Computed values

Within HSE06 on r2SCAN+rVV10 geometries, the ML SnSe₂/ML In₂S₃ vdW heterostructure (In₂S₃ in the polar α-In₂Se₃ phase) (1×1 on 1×1 supercell, polar layer strained to match, polarization pointing away from SnSe₂, which sits on the sixfold-coordinated side) (remark: not checked against measurements) is found to have a theoretical electronic band gap of 1.02 eV.